compound  case  functional  remark  molecular adsorption energy (negative if bound) [eV]
hydroxylated α-cristobalite SiO₂(101) (4.9 single silanols/nm²)  (dimethylamino)trimethylsilane adsorbed, lateral cell area: 1.63 nm²  rev-vdW-DF2//r2SCAN+rVV10  not checked against measurements  -0.97
pristine Ru(0001)  HfI4 adsorbed, lateral cell area: 1.01 nm²  rev-vdW-DF2//r2SCAN+rVV10  this method missed its lab check on desorption  -5.01
amorphous HfO2 with 6.7 OH per nm²  tricarbonyl(trimethylenemethane)ruthenium adsorbed on a full inhibitor layer of trimethoxy(propyl)silane (bound by Si(nPr)(OMe)3 + H* → SiC5H13O2* + CH4O; 2.5 per nm²), less one molecule per cell,, 1.19 nm² cell  HSE06-D3(BJ)//r2SCAN+rVV10  not checked against measurements; one patch of a glass that a learned potential made  -0.75
β-Si₃N₄(0001) with surface group densities of 6.0 nm⁻² (OH) and 6.0 nm⁻² (NH)  bis(cyclopentadienyl)dihydridomolybdenum adsorbed, lateral cell area: 1.50 nm²  ωB97M-V//r2SCAN+rVV10  not checked against measurements; the slab has a lower form  -0.96
TiN (100), bare  MoOCl4 adsorbed on a full inhibitor layer of butanal (bound by butanal → C4H7O* + ½ H2; 5.6 per nm²), less one molecule per cell,, lateral cell area: 1.78 nm²  optB88-vdW//r2SCAN+rVV10  not checked against measurements; its electronic state is in doubt; the adsorbed precursor is ionized, so this holds only at about one per cell  -1.67
pristine W(110)  bis(tert-butylimido)bis(dimethylamido)molybdenum adsorbed on a full inhibitor layer of 3-hexyne (bound by hexyne → C6H9* + ½ H2; 3.4 per nm²), lateral cell area: 1.48 nm²  rev-vdW-DF2//r2SCAN+rVV10  not checked against measurements; its electronic state is in doubt  -0.72
amorphous Al₂O₃ surface bearing 7.2 OH groups per nm²  trimethoxy(phenyl)silane adsorbed, lateral cell area: 2.22 nm²  rev-vdW-DF2//r2SCAN+rVV10  not checked against measurements; one patch of a glass that a learned potential made; the slab has a lower form  -1.48
hydroxylated m-ZrO₂(1̄11) surface (4.5 bridging OH/nm²)  HfCl4 adsorbed on a full inhibitor layer of (dimethylamino)trimethylsilane (bound by SiMe3(NMe2) + H* → SiC3H9* + C2H7N; 3.0 per nm²), lateral cell area: 1.33 nm²  ωB97M-V//r2SCAN+rVV10  not checked against measurements  -0.40